Calculated properties

| formula | system | functional | remark | result |
|---|---|---|---|---|
| amorphous indium gallium zinc oxide with an atomic ratio of In:Ga:Zn = 3:2:1 | O atom (bonded to 3 In and 1 Zn; 3.87 Å from the defect) at an O vacancy holding one H (charge -1; as H on metal; the missing O was bonded to 2 In, 1 Ga and 1 Zn; nearest metals Ga at 1.6 Å, In at 2.1 Å, In at 2.2 Å, Zn at 2.9 Å and Zn at 3.0 Å) | DFT-r2SCAN | such values missed their lab check; a learned potential made the glass; it may ionize in a larger cell; metals trap two of the electrons, and in HSE06 such forms are almost never as stable as charge +1 | quadrupole coupling C_Q of ¹⁷O 5.24 MHz; field-gradient asymmetry η 0.20 |
| amorphous indium gallium zinc oxide with an atomic ratio of In:Ga:Zn = 1:4:1 | O atom (bonded to 1 In, 1 Ga and 1 Zn; 3.38 Å from the defect) at an O vacancy with one H 2.6 Å away (charge -1; as H on metal; the missing O was bonded to 1 In and 2 Ga; the metals nearest to the vacant site are Ga at 1.4 Å, In at 1.9 Å, Ga at 2.1 Å, Zn at 3.1 Å and Ga at 3.4 Å) | HSE06 on r2SCAN geometries | such values missed their lab check; a learned potential made the glass; metals trap two of the electrons, and in HSE06 such forms are almost never as stable as charge +1; the sign means little, as η is near 1 | quadrupole coupling C_Q of ¹⁷O 5.47 MHz |
| amorphous In-Zn oxide (In:Zn = 1:2) | O atom (bonded to 2 In and 1 Zn; to 3 In and 1 Zn without the defect; 3.14 Å from the defect) at an O vacancy holding one H (charge -1; as H on metal; the missing O was bonded to 3 Zn; nearest metals Zn at 1.7 Å, Zn at 1.7 Å, Zn at 2.8 Å, Zn at 3.1 Å and In at 3.1 Å) | HSE06 on r2SCAN geometries | such values missed their lab check; a learned potential made the glass; it may ionize in a larger cell; metals trap two of the electrons, and in HSE06 such forms are almost never as stable as charge +1; includes a lasting rearrangement of the glass | quadrupole coupling C_Q of ¹⁷O 4.53 MHz |
| In-Zn-O in the amorphous phase (In:Zn at. ratio 1:5) | O atom (bonded to 4 Zn; 3.39 Å from the defect) at an O vacancy holding one H (charge +1; as H on metal; the missing O was bonded to 4 Zn; nearest metals Zn at 1.9 Å, Zn at 1.9 Å, Zn at 2.1 Å, Zn at 2.6 Å and Zn at 3.2 Å) | LAK on r2SCAN geometries | such values missed their lab check; a learned potential made the glass | quadrupole coupling C_Q of ¹⁷O -2.31 MHz |